Calculated properties

| compound | space group | case | functional | remark | result | measured |
|---|---|---|---|---|---|---|
| cubic BaTiO3 | #221 | -3.6% uniaxial strain along [110] | r²SCAN | - | crystallographic density D_x 6.196 g/cc; average nearest-neighbor distance ⟨d_NN⟩ 2.129 Å; d_min(Ba–first shell) 2.723 Å; maximum distance from Ba to its first-shell neighbors 2.840 Å; mean transverse strain ε_trans 0.874 % | unstrained BaTiO3 (cubic, Pm-3m): density 6.02 g/cm³ |
| NaBiPI | R3m | - | r²SCAN | without LO-TO splitting | highest optical phonon frequency at Γ 265 1/cm | - |